At the PET-OMat-S (machine-learned potential) level, trigonal B$_{2}$NP (space group P3m1, No. 156) shows a shear modulus (Hill average) of 166.0 GPa, a Young's modulus (Hill average) of 395.9 GPa, an elastic constant C11 of 392.6 GPa, an elastic constant C12 of 109.1 GPa, an elastic constant C13 of 83.63 GPa and an elastic constant C33 of 621.5 GPa.

At the GGA-PBEsol level, orthorhombic hafnium monosilicide (space group Cmcm, No. 63) shows a density of states within about 0.4 eV of the Fermi level of 0.369 states/eV per atom.

At the PET-OMAD-S (machine-learned potential) level, Ga4C3 (space group R-3m) shows a lowest optical phonon at the zone centre (negative if imaginary) of 89.74 cm⁻¹.

According to GGA-PBEsol, trigonal ordered AlP$_{0.5}$As$_{0.5}$ (space group P3m1, No. 156) (+1.5% biaxial strain in the (0001) plane) (remark: without LO-TO splitting) has a top optical phonon of 451 cm⁻¹.